DFT results

Within PET-OMat-S (machine-learned potential), CuMgP (space group P4/nmm) is found to have a volume of 15.2 Å³ per atom. Within LDA, Zr3NO (space group R-3) (applied [1-100]–[0001] shear of +1.12%) is found to have a computed band gap of 0.00 eV.